DFT results

With r²SCAN, we obtain for the strontium cobalt palladium nitride Sr₂CoPdN (P4/mmm) a mean Bader charge on strontium atoms of 1.36 e, a mean Bader charge on cobalt atoms of 0.17 e, a mean Bader charge on palladium atoms of -1.33 e and a mean Bader charge on nitrogen atoms of -1.56 e.